{"formula": "hexagonal NaNbS2", "sg": "P63/mmc", "xc": "a model fitted to full electron-phonon transport (PBEsol, on bands fitted to HSE06's)", "n-type PF_max (averaged over directions, model fitted to full electron-phonon matrix elements) [μW/(cm K²)]": 38}
{"formula": "monoclinic InGa2As3", "sg": "Cc", "xc": "Boltzmann equation in r2SCAN+rVV10", "fraction of the phonon thermal conductivity carried by interband tunneling at room temperature (r2SCAN BTE) [%]": 0.91, "anisotropy factor κ_lat(max)/κ_lat(min) at room temperature from the BTE with the r2SCAN meta-GGA": 1.12, "lattice contribution to the thermal conductivity along the least conducting axis at room temperature, calculated by solving the BTE with the r²SCAN functional [W/(m·K)]": 16.05, "mean relative phonon linewidth at room temperature (BTE, r2SCAN) [%]": 0.71, "average lattice thermal conductivity at room temperature (r2SCAN+rVV10) [W/(m·K)]": 16.9}
{"formula": "orthorhombic SrCuScTe3", "sg": "Cmcm", "xc": "HSE06", "calculated E_g [eV]": 0.97}
{"formula": "rhombohedral ordered PbTe0.5S0.5", "sg": "R-3m", "case": "(01-12)-oriented surface", "xc": "r2SCAN", "surface energy σ [J/m^2]": 0.29}
{"formula": "rhombohedral Te4O9", "sg": "R-3", "xc": "r2SCAN+rVV10", "incompressibility [GPa]": 53}
{"formula": "rhombohedral Li2BiNi3O8", "sg": "R-3", "xc": "r2SCAN+U", "incompressibility [GPa]": 105}
{"formula": "tetragonal NaPt3Be2", "sg": "P4/mmm", "xc": "r2SCAN", "volumetric mass density [g/cm³]": 12.88, "formation energy with respect to competing phases [meV/atom]": 24, "E_coh [eV per atom]": 4.89, "DOS(E_F) [per eV per atom]": 0.24}
{"formula": "monoclinic CaGe4O9", "sg": "C2", "xc": "r2SCAN", "shear modulus G [GPa]": 55, "elastic modulus (E) [GPa]": 145}
{"formula": "BiRhTe", "sg": "Pca21", "case": "(100) surface", "xc": "r2SCAN+rVV10", "surface energy σ [J/m^2]": 1.01}
{"formula": "tetragonal Ru2Al3", "sg": "I4/mmm", "xc": "r2SCAN", "volumetric mass density [g/cm³]": 6.93, "formation energy with respect to competing phases [meV/atom]": -19, "DOS(E_F) [per eV per atom]": 0.23}
{"formula": "FeCoB2", "sg": "Pmc21", "xc": "r2SCAN", "formation enthalpy [eV per atom]": -0.24}
{"formula": "Ag2HgSnTe4", "sg": "I-4", "xc": "HSEsol", "calculated E_g [eV]": 0.49}